Calculated properties

We ran GGA-PBE on VTaTi2Ge4Si4 [C222, orthorhombic] (remark: doubtful: it includes the strain energy of another functional's geometry) and found that its energy of formation is -0.37 eV per atom.
We ran MACE-MPA-0 (machine-learned potential) on a two-dimensional (2D) nanosheet of ordered HfSe0.25S0.75Te [P3m1, trigonal] (1-layer) (remark: doubtful: it includes the strain energy of another functional's geometry) and found that its energy of formation is -1.19 eV per atom.
When diantimony tritelluride [R-3m, rhombohedral] is calculated with r²SCAN (remark: doubtful: it includes the strain energy of another functional's geometry), the energy of formation is -0.11 eV per atom. As measured, it has a formation enthalpy of -56.5 kJ/mol (rhombohedral, 298 K).
We ran SevenNet-0 (machine-learned potential) on ordered Cs6OBr2.5Cl1.5 [R32, rhombohedral] and found that its energy of formation is -1.70 eV per atom.
We ran PBE+D4 on a sheet of Ga6Se3Te2S (remark: doubtful: it includes the strain energy of another functional's geometry) and found that its energy of formation is -0.41 eV per atom.
We ran revPBE on Au2SrO4 [I41/a, tetragonal] and found that its energy of formation is -0.99 eV per atom.
When ordered CuCl0.5Br0.5 [Pmc21, orthorhombic] is calculated with LDA (remark: doubtful: it includes the strain energy of another functional's geometry), the energy of formation is -0.51 eV per atom.
When YSc2In2N5 [C2/m] is calculated with SevenNet-l3i5+D3(BJ) (machine-learned potential), the energy of formation is -1.15 eV per atom.
We ran GGA-PBEsol on a two-dimensional (2D) nanosheet of tungsten sulfide selenide and found that its energy of formation is -0.74 eV per atom.
When ordered Al0.625In0.375N [Cm, monoclinic] is calculated with LDA (remark: doubtful: it includes the strain energy of another functional's geometry), the energy of formation is -1.13 eV per atom.
When InScYN3 [Imm2, orthorhombic] is calculated with GGA-PBE, the energy of formation is -1.07 eV per atom.
When Al4Co3 [C2/m, monoclinic] is calculated with PW91 (remark: doubtful: it includes the strain energy of another functional's geometry), the energy of formation is -0.21 eV per atom.